Simulation summary

We ran r2SCAN+U on a (011) slab of LaNiO₂(O₂) (P-1) (outermost layer a half layer of O, subsurface O and LaNi and, on the other side, outermost layer a half layer of O, subsurface O) and found that its averaged surface energy E_surf is 0.61 J/m^2, its offset of the empty surface band minimum below the bulk CBM is 0.58 eV and its average tensile surface stress (τ11 + τ22)/2 is 1.2 N/m. When sodium diffusing interstitially in rhombohedral yttrium oxyfluoride (singly positive) is calculated with DFT-HSE06 (remark: this method missed its lab check), the migration energy within the (0 0 1) plane is 3.30 eV. When Vac(Br) in beta-zirconium nitride bromide (at the chemical potential limit most favorable to the defect) is calculated with r2SCAN+rVV10 with HSE06 band edges, the defect formation energy ΔHD,q (q = +1, EF = EV) is -0.75 eV and the defect formation energy ΔHD,q (q = 0, EF = EV) is 1.52 eV. When AgHg₂AlS₄(100) surface (I-42m) (outermost layer 2 S, subsurface AgHg₂Al, from the bulk band edges) is calculated with DFT-r2SCAN, the E_vac − E_CBM is 5.8 eV. We ran DFT-r2SCAN on Li₄TaO₅(110) surface (I4/m) (outermost layer Li, subsurface O) and found that its isotropic part of the surface stress tensor (positive for tension) is 1.0 N/m. We ran r2SCAN with HSE06 band edges on Vac(Sn) in tin disulfide (Fd-3m) and found that its ε(0/2-) − Ev is 2.05 eV, its Ec − ε(0/2-) is 0.02 eV, its ε(2-/4-) − Ev is 2.07 eV and its Ec − ε(2-/4-) is 0.01 eV. When the (101) surface of Zr2Fe (I4/mcm) (ending in Zr over Fe) is calculated with DFT-r2SCAN, the surface formation energy is 1.8 J/m^2. We ran r2SCAN with HSE06 band edges on Si vacancy in CdSiP2 (I-42d) and found that its number of unpaired electrons (q = +2) is 0.00, its number of unpaired electrons (q = 0) is 0.00, its number of unpaired electrons (q = -2) is 0.00, its number of unpaired electrons (q = -3) is 1 and its number of unpaired electrons (q = -4) is 0.00. We ran r2SCAN with HSE06 band edges on Na(Ti) in CsNaTiO₃ (Cmcm) (at the chemical potential limit most favorable to the defect) (remark: further charges may be stable) and found that its defect formation energy ΔHD,q (q = 0, EF = EV) is 3.09 eV, its defect formation energy ΔHD,q (q = -1, EF = EV) is 4.88 eV, its defect formation energy ΔHD,q (q = -2, EF = EV) is 7.15 eV and its defect formation energy ΔHD,q (q = -3, EF = EV) is 10.68 eV. When Ba₄RhO₆(10-11) surface (R-3c) (outermost layer O, subsurface 2 Ba, from the bulk band edges) is calculated with DFT-r2SCAN, the IP is 2.2 eV. When the (11-20) surface of SrLaPS (R3m) (ending in SrLaPS over SrLaPS, from the bulk band edges) is calculated with DFT-HSE06, the IP is 4.3 eV. We ran r2SCAN+rVV10 with HSE06 band edges on Vac(I) in TaI₂Cl₂ (Immm) (Wyckoff position 4j (0.5, 0, 0.19)) (remark: further charges may be stable) and found that its ZPL energy for hole capture by the 0 charge state is 1.52 eV, its dFC (hole capture, initial charge state 0) is 0.18 eV, its ⟨ħω⟩ (h⁺ capture, initial q = 0) is 26 meV, its lower bound on the electron–phonon coupling strength (Huang–Rhys S) for hole capture at defect charge 0 is 6.8, its classical activation energy for non-radiative capture of a hole by the defect with charge 0 is 2.53 eV and its photoluminescence peak energy for radiative recombination of a valence-band hole with the defect in charge state 0 is 1.34 eV.